DFT results

With TM, we obtain for Ba3Ga3Si2SbO14 (P321) (remark: doubtful) a hole effective mass (harmonic mean over directions) of 8.879 m_0.